Formula	System	Functional	Remark	Result
clean surface of Al₂O₃ in the amorphous phase	Al atom (bonded to 3 C, and to O of the surface) of intact adsorbed AlMe3, surface concentration Γ = 0.90 nm⁻²	HSE06 ΔSCF on r²SCAN+rVV10 geometries	its lab check passed, but had no case like this; one small patch, and a learned potential made the glass; at best metastable, as a reacted form is lower	ΔEB(Al 2p3/2) relative to the substrate line -0.99 eV
pristine AlN (101̄0) facet	surface Al atom (bonded to 3 N, and to O of the adsorbate; level with the adsorbate-free surface's top heavy atom; Al-N 1.78 to 1.91 Å, Al-adsorbate O 1.82 Å) beside intact adsorbed Mo(CO)6, surface concentration Γ = 1.08 nm⁻²	r²SCAN ΔSCF on r²SCAN+rVV10 geometries	its lab check passed, but had no case like this; a bond of the surface opens	ΔEB(Al 2p3/2) relative to the substrate line 0.06 eV; initial-state contribution to the Al 2p3/2 core-level shift relative to the substrate peak -0.11 eV; final-state (screening) contribution to the Al 2p3/2 binding energy shift from the substrate line 0.17 eV